First-principles data

1. Cs2NiTeO6 (P-3m1, no. 164), pressurized to 4 GPa: PET-MAD-S 1.6 (machine-learned potential) volume 16.6 Å³ per atom
2. Ga4Sb3N (Pm-3m): r²SCAN density 6.531 g/cm³, mean distance to the nearest neighbour 2.755 Å, lattice constant a 5.511 Å, mean distance from the Sb site to its 6 nearest neighbours 2.755 Å
3. SnPbMg2Se2Te2 (P3m1, no. 156): SCAN onset of strong absorption (10 per μm) 2.246 eV, reflectance at 589 nm 33.63 %, refractive index at 589 nm 3.746, extinction coefficient at 589 nm 0.225, refractive index at 193 nm 1.623, extinction coefficient at 193 nm 1.570
4. C4H10Se (P21, no. 4): r2SCAN+D3(BJ) (remark: without LO-TO splitting) highest zone-center phonon 3113 cm⁻¹
5. CoNi5Cu4 (P4/mmm): r²SCAN magnetic moment 0.40 μB per atom
6. AgHF2 (silver hydrogen fluoride) (P63/mmc, no. 194), +1.6% biaxial strain parallel to (0001): HSE electron effective mass 0.60 electron masses
7. Pb7SnSe8 (Fm-3m, no. 225): r2SCAN-L volume 29.5 Å³ per atom
8. Hf2TiCrN4 (Imma, no. 74): r²SCAN magnetic moment 0.26 μB per atom
9. PbSnZnSe3 (Imm2): GGA-PBEsol density of states within about 0.2 eV of the Fermi level 0.098 states/eV per atom
10. TaRuCo2 (P4/mmm, no. 123), ε_[100] = +1.2%, uniaxial: r²SCAN volume 12.7 Å³ per atom
11. HfZrO2Se2 (Pmm2, no. 25): AM05 hole mass (harmonic mean over directions) 0.447 m_e
12. VMo2Se4Te2 (P3m1): TM largest spin moment on one atom 0.969 μB
13. BeMg2SeTe2 (Imm2, no. 44): GGA-PBEsol calculated smallest direct gap 1.585 eV
14. CrCo7 (P4/mmm): PET-OMat-S (machine-learned potential) shear modulus (Hill average) 111.3 GPa, Young's modulus (Hill average) 272.9 GPa, elastic constant C11 344.6 GPa, elastic constant C12 29.17 GPa, elastic constant C13 123.0 GPa, elastic constant C33 251.3 GPa
15. TiCuGa2 (Cmcm): PET-MAD-S 1.6 (machine-learned potential) bulk modulus 121 GPa
16. FeGa (Pm-3m, no. 221), at the lattice parameters of AgGa: PBEsol+DMFT largest lasting moment of a d shell in the paramagnet 2.444 μB, largest instantaneous moment of a d shell 2.671 μB